Calculated properties

Ti2SnN in No. 194, -1% equibiaxial strain in (0001) | DFT (PBEsol) | N(E) within ~0.2 eV of EF: 0.749 states/eV per atom | strain-induced change in total energy: 1.203 meV/atom | mean in-plane normal stress in the tension-positive convention: -0.559 GPa
LaAl2 in No. 227, lattice fixed to that of GdAl2 | revTPSS | N(E) within ~0.2 eV of EF: 0.593 states/eV per atom
Nb2AlC in No. 194, lattice fixed to that of Zr2AlC | DFT (PBEsol) | calculated band gap: 0.00 eV; vs lab value: unstrained Nb2AlC (MAX phase, P63/mmc): band gap 0 eV (a metal, no gap)
Co5Ag3 in No. 25 | revTPSS (remark: doubtful: it includes the strain energy of another functional's geometry) | formation energy per atom: 0.40 eV per atom
C8H8OS2 in No. 2 | HISS (remark: doubtful: the cell may not be fully relaxed) | calculated direct gap Eg,dir: 3.062 eV
Ni2CuSb in No. 123 | SCAN+rVV10 | formation energy per atom: -0.05 eV per atom
La3RuAl in No. 69 | r2SCAN meta-GGA | density: 6.678 g/cm^3 | average nearest-neighbor distance ⟨dNN⟩: 2.936 angstrom | unit-cell parameter a: 6.840 angstrom | b-axis length: 9.700 angstrom | cell length c: 16.33 angstrom | average first-shell bond length around the Al site: 2.571 angstrom
AgCu2PS4 in I-42m | N12 | cell volume per atom: 18.1 Å3/atom